Simulation summary

DD-PBE0 on r2SCAN geometries predicts that Ge interstitial in a-SiO2 (charge q = +1, E_F − E_VBM = E_g/2, mean of the per-cell minimum-energy sites) (remark: not checked against measurements; a learned potential made the glass) has a solution energy referenced to the isolated Ge atom of -1.33 eV.

r2SCAN+rVV10 gives the TaC(100)-supported Ir_2 cluster (bare support) (minimum-energy surface-parallel geometry) a shortest intracluster Ir–Ir distance of 2.59 Å, a d_min(C_surf) of 1.89 Å, a Σq_Bader over the cluster atoms of -1.11 e, a Hirshfeld-partitioned net spin moment on the supported cluster of 0.0 Bohr magnetons and a cluster–support adhesion energy, E_adh (gas-phase cluster fixed in the adsorbed geometry as reference, positive for binding) of 9.24 eV.